DFT results

NaSrAlH2F4 [P3] by r2SCAN+rVV10 => formation enthalpy -2.70 eV per atom